First-principles data

With HSE06 ΔSCF on r²SCAN geometries, we obtain for Sc on Zr's site next to a vacancy of O in monoclinic ZrO2 (P21/c) (charge +1, on the O site with 3 Zr at 2.05 to 2.16 Å, atom: Zr with 6 O at 2.03 to 2.16 Å, 2.3 Å from the defect) (remark: such values missed their lab check, which had only other elements) a Zr 3d BE shift vs. pristine crystal of 0.36 eV. Calculations on the zirconium–magnesium complex (ZrSc–MgSc) in cubic Sc2O3 (charge 0, on the Sc site with 6 O at 2.12 Å and the Sc site with 6 O at 2.08 to 2.16 Å, atom: Zr with 6 O at 2.05 to 2.15 Å, part of the defect) with HSE06 ΔSCF on r²SCAN geometries (remark: such values missed their lab check, which had only other elements) yield a Zr 3d core-level shift with respect to Zr_Sc in the +1 charge state of -0.34 eV. Calculations on a Zr atom (bonded to 6 O at 2.01 to 2.34 Å; 2.2 Å from the defect's centre; 3.1 Å into the amorphous Hf0.5Zr0.5O2 from the SiO2/Hf0.5Zr0.5O2 interface nearest the channel's lower face) at an O vacancy (charge 0; 0.9 Å into the amorphous Hf0.5Zr0.5O2 from the SiO2/Hf0.5Zr0.5O2 interface nearest the channel's lower face) in a stack of Hf0.5Zr0.5O2/SiO2 bilayer on (001) silicon with r²SCAN ΔSCF on HSE06 geometries (remark: atoms' shifts narrowly missed their lab check; one small model of the interface; without the defect, a final state kept from drawing electrons into an empty level; a final state kept from drawing electrons into an empty level) yield a Zr 3d core-level shift relative to the same atom in the defect-free structure of -0.36 eV. Calculations on the oxygen–zirconium complex (O_i–Zr_Y) in C-type Y2O3 (charge -1, on the Y site with 6 O at 2.25 to 2.33 Å, atom: Zr with 7 O at 2.06 to 2.48 Å, part of the defect) with r²SCAN ΔSCF (remark: such values missed their lab check, which had only other elements) yield a Zr 3d core-level shift with respect to Zr_Y in the +1 charge state of -0.62 eV, a Zr 3d BE shift due to initial-state effects, relative to the Zr-on-Y defect at q = +1 of -0.56 eV and a Zr 3d XPS shift due to final-state effects (referenced to zirconium substituting for yttrium in the +1 charge state) of -0.06 eV. Calculations on a Zr atom (bonded to 6 O at 2.06 to 2.22 Å; 2.2 Å from the defect's centre; 1.4 Å into the orthorhombic Hf0.5Zr0.5O2 from the interface) at an O vacancy (charge 0; at the interface) in a stack of orthorhombic Hf0.5Zr0.5O2(100)/amorphous Al2O3 stack with HSE06 ΔSCF (remark: atoms' shifts narrowly missed their lab check; one small model of the interface; the alloy is an ordered stand-in) yield a Zr 3d CLS referenced to the mean line inside the orthorhombic Hf0.5Zr0.5O2 without the defect of -1.11 eV. With r²SCAN ΔSCF, we obtain for a Zr atom (bonded to 4 O at 1.92 to 2.10 Å, 1 Cl at 2.61 Å and 1 N at 2.87 Å; bonded to the added Cl; 2.8 Å into the monoclinic ZrO2(010) from the electrode's outer plane) at Cl on O's site (2.3 Å into the monoclinic ZrO2(010) from the electrode's outer plane) in a stack of monoclinic ZrO2(010) between TiN(001) electrodes (remark: atoms' shifts narrowly missed their lab check; one small model of the interface; the stack has a lower, rebuilt form; includes a wider rearrangement of the stack; the stack's own moments are left out; without the defect, a final state screened by an electron from the metal, up to 1 eV under the poorly screened one; a final state screened by an electron from the metal, up to 1 eV under the poorly screened one) a Zr 3d core-level shift relative to the same atom in the defect-free structure of 0.38 eV. Calculations on a Zr atom (bonded to 7 O at 1.97 to 2.55 Å; 2.8 Å from the defect's centre; 2.9 Å into the amorphous ZrO2 from the interface) at interstitial H (charge +1; 4.6 Å into the amorphous ZrO2 from the interface) in a stack of a-ZrO2 on a-SiO2 with HSE06 ΔSCF (remark: atoms' shifts narrowly missed their lab check; one small model of the interface) yield a Zr 3d core-level shift with respect to the mean binding energy in the interior of a-ZrO2 without the defect of 0.16 eV. Calculations on Li on Ga's site next to Zr on Ga's site in β-Ga2O3 (C2/m) (charge -1, on the Ga site with 6 O at 1.94 to 2.07 Å, atom: Zr with 6 O at 1.94 to 2.28 Å, part of the defect) with r²SCAN ΔSCF (remark: such values missed their lab check, which had only other elements) yield a Zr 3d core-level shift with respect to Zr_Ga in the +1 charge state of -1.10 eV, a Zr 3d BE shift due to initial-state effects, relative to the Zr-on-Ga defect at q = +1 of -1.15 eV and a Zr 3d XPS shift due to final-state effects (referenced to zirconium substituting for gallium in the +1 charge state) of 0.05 eV.